Within r²SCAN+U, LiFeGa<sub>2</sub>Mo<sub>2</sub>O<sub>8</sub> in #8 is found to have a largest site-resolved magnetic moment of 3.74 μ_B, a net magnetization of 0.00 T and an energy of the lowest non-ferromagnetic order relative to the ferromagnetic state of -239.6 meV per magnetic atom.

Within r2SCAN, VWSn<sub>2</sub> in #164 (remark: the magnetic order is undecided) is found to have a largest site-resolved magnetic moment of 1.47 μ_B, a net magnetization of 0.01 T and an abs(P(E<sub>F</sub>)) of 9 %.

La<sub>2</sub>Yb<sub>2</sub>Te<sub>5</sub> in #62 was studied in r²SCAN+rVV10 (remark: the magnetic order is undecided), where its largest site-resolved magnetic moment equals 0.10 μ_B, its net magnetization equals 0.00 T and its abs(P(E<sub>F</sub>)) equals 63 %.

Co<sub>2</sub>SiB in #4 was studied in r2SCAN, where its largest site-resolved magnetic moment equals 0.67 μ_B, its net magnetization equals 0.33 T, its abs(P(E<sub>F</sub>)) equals 46 % and its energy of the lowest non-ferromagnetic order relative to the ferromagnetic state equals 25 meV per magnetic atom.

Within r²SCAN+U, Cr<sub>2</sub>GeO<sub>5</sub> in #9 is found to have a largest site-resolved magnetic moment of 2.38 μ_B, a net magnetization of 0.00 T and an energy of the lowest non-ferromagnetic order relative to the ferromagnetic state of -25 meV per magnetic atom.

Within r²SCAN+U, Ni<sub>2</sub>InGaO<sub>5</sub> in #2 (remark: the magnetic order is undecided) is found to have a largest site-resolved magnetic moment of 1.71 μ_B and an energy of the lowest non-ferromagnetic order relative to the ferromagnetic state of -36 meV per magnetic atom.

Within r2SCAN, BiRh2O6 in Pnnm is found to have a largest site-resolved magnetic moment of 0.27 μ_B, a net magnetization of 0.11 T, an abs(P(E<sub>F</sub>)) of 97 % and an energy of the lowest non-ferromagnetic order relative to the ferromagnetic state of 9 meV per magnetic atom.

Within r2SCAN, MnCo<sub>2</sub>Al<sub>3</sub> in #164 is found to have a largest site-resolved magnetic moment of 3.27 μ_B, a net magnetization of 0.73 T, an abs(P(E<sub>F</sub>)) of 25 % and an energy of the lowest non-ferromagnetic order relative to the ferromagnetic state of 8.6 meV per magnetic atom.

La<sub>2</sub>IrO<sub>4</sub> in #12 was studied in r2SCAN (remark: the magnetic order is undecided), where its largest site-resolved magnetic moment equals 0.46 μ_B, its net magnetization equals 0.00 T and its abs(P(E<sub>F</sub>)) equals 0.00 %.

Within r²SCAN+rVV10, FeGeTe<sub>3</sub> in #36 is found to have a largest site-resolved magnetic moment of 2.34 μ_B, a net magnetization of 0.00 T, an abs(P(E<sub>F</sub>)) of 0.00 % and an energy of the lowest non-ferromagnetic order relative to the ferromagnetic state of -32 meV per magnetic atom.

NiPd<sub>4</sub>Au<sub>6</sub> in #12 was studied in PBEsol (remark: the magnetic order is undecided), where its largest site-resolved magnetic moment equals 0.51 μ_B, its net magnetization equals 0.00 T, its abs(P(E<sub>F</sub>)) equals 0.00 % and its energy of the lowest non-ferromagnetic order relative to the ferromagnetic state equals -1 meV per magnetic atom.

Within r²SCAN+rVV10, LaCr<sub>3</sub>As<sub>3</sub> in #62 is found to have a largest site-resolved magnetic moment of 3.27 μ_B, a net magnetization of 0.00 T, an abs(P(E<sub>F</sub>)) of 0.00 % and an energy of the lowest non-ferromagnetic order relative to the ferromagnetic state of -115 meV per magnetic atom.